We ran HSE06 on an atomically thin sheet of Ti₂Hf₂S₄TeSe₃ (remark: doubtful) and found that its electron affinity is 5.14 eV.

We ran WC on a sheet of MoSSe (remark: doubtful) and found that its electron affinity is 3.74 eV.

When a sheet of Sb4S3Te3 is calculated with LAK (remark: doubtful), the electron affinity is 4.90 eV.

When a sheet of GeSb2Se4 is calculated with PBE+D2 (remark: doubtful), the electron affinity is 5.52 eV.